Simulation summary

Compound & Space group & Case & Theory & Remark & Result \\
\hline
PtCo7 & Fm-3m, #225 & +3% (001) biaxial strain, out-of-plane dimension fixed & PBEsol+SOC & - & DOS within ~0.2 eV of EF 1.259 states/eV per atom; maximum local spin moment 1.782 Bohr magnetons; maximum absolute m_orb over all atomic sites 0.081 Bohr magnetons \\
Co8MoNb2Ta & P3m1, #156 & pressurized to 10 GPa & HISS & doubtful: the cell isn't fully relaxed & net magnetic moment μ 1.61 Bohr magnetons per atom \\